Simulation summary

revPBE gives the Y-Ni-Pd-Al compound Y3NiPd2Al3 in P-6 (remark: doubtful: it includes the strain energy of another functional's geometry) a ΔH_mix relative to YPdAl (P-62m) and YNiAl (P-62m) of 11.65 meV/atom.